First-principles data

r²SCAN run on RaP8 in P-1 finished: compression modulus = 41 GPa